{"compound": "orthorhombic Ru-Ti-Al compound Ru₂TiAl", "space_group": "Pmma, #51", "system": "(001)-oriented surface", "method": "RPBE", "adsorption energy of whole CO in RPBE [eV]": -1.79}
{"compound": "tetragonal PrNiSb₂ (praseodymium nickel antimonide)", "space_group": "P4/nmm, #129", "system": "(101)-oriented surface", "method": "RPBE", "adsorption energy of whole CO in RPBE [eV]": -1.27}
{"compound": "YNiSb2", "space_group": "P4/nmm", "system": "(001) surface", "method": "RPBE", "adsorption energy of whole CO in RPBE [eV]": -0.10}